Calculated properties

| Crystal | Symmetry | Functional | Ba-site Vzz [×10²¹ V/m²] | Quadrupole asymmetry parameter for barium | Magnitude of the Ba quadrupole coupling constant [MHz] | Highest Ba NQR frequency [MHz] | In-site Vzz [×10²¹ V/m²] | Quadrupole asymmetry parameter for indium |
|---|---|---|---|---|---|---|---|---|
| Ba2Au3InGe4 | P-4m2 | r2SCAN | 4.20 | 0.70 | 24.0 | 12.9 | -8.78 | 0.00 |